Q: What does a dielectric-dependent hybrid+SOC give for SrSn0.25Ti0.75O3/SrTiO3 on SrTiO3(001) (remark: this method failed a lab check: barrier for electrons)?
A: The electron barrier from SrSn0.25Ti0.75O3 into SrTiO3 is -0.0691 eV.

Q: What does r2SCAN+rVV10 with HSE06 band edges give for Pca21 HfO2 (210) covered by P-3m1 MgBe2N2 (0001)?
A: The hole barrier from MgBe2N2 into HfO2 is 1.87 eV and the electron barrier from HfO2 into MgBe2N2 is 1.26 eV.

Task: estimate the r2SCAN+rVV10 result for P6/mmm SrAg5(10-10) on P4/mmm MnIr(101).
Answer: interface separation energy 2.47 J/m², minimum interfacial distance 2.68 angstrom and contact potential difference Φ(SrAg5) − Φ(MnIr) -0.875 eV

Q: What does r2SCAN with hybrid band edges give for amorphous Nb0.6Ge0.4O2.3 on 4H-SiC (remark: a learned potential made the glass)?
A: The VBO (barrier for holes from 4H-SiC into Nb0.6Ge0.4O2.3) is 2.75 eV.

Task: estimate the r2SCAN meta-GGA result for Au on ZnSe(001).
Answer: specific interfacial energy 0.821 J/m²

Task: estimate the r2SCAN+rVV10 result for Pm-3m HoTl (110) deposited on F-43m ZnTe (110).
Answer: minimum interfacial distance 2.73 angstrom and interfacial dipole energy -0.468 eV

Q: What does HSE06+SOC give for In0.0625Ga0.9375N/Al0.5625Ga0.4375N on GaN(0001) (remark: this method failed a lab check: barrier for holes)?
A: The hole barrier from In0.0625Ga0.9375N into Al0.5625Ga0.4375N is 0.429 eV.

Task: estimate the HSE06 with r2SCAN's spin-orbit shift result for MoSSe on Mo0.5W0.5S2.
Answer: calculated energy gap of Mo0.5W0.5S2 2.05 eV and calculated energy gap of MoSSe 1.94 eV

Q: What does r2SCAN+rVV10 with HSE06 band edges give for Mo0.5W0.5Se2/SnS2 bilayer?
A: The electron barrier from SnS2 into Mo0.5W0.5Se2 is 1.21 eV.

Task: estimate the r2SCAN+rVV10 with HSE06 band edges result for the Ga2O3 (010) (β-gallia type)/Ir (001) interface.
Answer: electron injection barrier 1.05 eV
In experiments on Ir on Ga2O3 (β), the Schottky barrier for electrons is 1.29 eV (n-type, e-beam evaporated contact, ideality factor 1.45, I-V).

Task: estimate the r2SCAN+rVV10 result for P4/mmm TiAl (001) deposited on F-43m InSb (110), fit 2 (remark: this method failed a lab check: work of separation).
Answer: interface separation energy 2.47 J/m²

Task: estimate the r2SCAN+rVV10 result for Pm-3m Cu3Au(100) on Fm-3m SrO(100).
Answer: minimum interfacial distance 2.64 angstrom and interfacial dipole energy 2.35 eV